Calculated properties

- ordered Al0.5Ga0.5VO4 (Cm): AM05 AlVO4–GaVO4 mixing energy (C2/m endmembers as reference) 5.034 meV per atom